Computed values

At the PET-MAD-S 1.6 (machine-learned potential) level, W7Mo [Pm-3, cubic] shows a formation energy per atom of 0.13 eV atom⁻¹. At the DFT-r2SCAN level, AuSbSe2 [R3m, rhombohedral] (remark: doubtful: it includes the strain energy of another functional's geometry) shows a formation energy per atom of -0.02 eV atom⁻¹. At the DFT-PBE level, HfZr2NbSi4 [Pmmm] shows a formation energy per atom of -0.48 eV atom⁻¹. Measurements on ZnSiO3 (phase not stated) find a formation enthalpy of -1260 kJ/mol, or -2.612 eV/atom (298 K). At the PBE+D3 level, ZnSiO3 [R32] (remark: doubtful: it includes the strain energy of another functional's geometry) shows a formation energy per atom of -2.08 eV atom⁻¹.